First-principles data

Task: estimate the HSE06 result for CsTl2BiBr6 (P21/c, no. 14).
Answer: calculated minimum direct band gap 3.95 eV

Q: What does r2SCAN give for LaAcNiO4 (Cmc21, no. 36)?
A: The calculated minimum direct band gap is 2.07 eV.

Q: What does r2SCAN+rVV10 give for Sb4SeS5 (P1, no. 1)?
A: The calculated minimum direct band gap is 1.61 eV.

Q: What does r2SCAN give for Cu2MnSiTe4 (Pmn21, no. 31)?
A: The calculated minimum direct band gap is 0.78 eV.

Task: estimate the HSE06 result for CF2 (PTFE) (Pnma, no. 62).
Answer: calculated minimum direct band gap 6.93 eV

Task: estimate the r2SCAN result for FeOsB4 (Pmn21).
Answer: calculated minimum direct band gap 0.67 eV

Task: estimate the HSE06 result for Pb3SnTe4 (P4/mmm).
Answer: calculated minimum direct band gap 0.71 eV

Task: estimate the PBE0 result for RbF3 (I4/mcm, no. 140).
Answer: calculated minimum direct band gap 5.59 eV, D_calc 3.16 g/cm^3 and E_compound − E_competing phases 82 meV/atom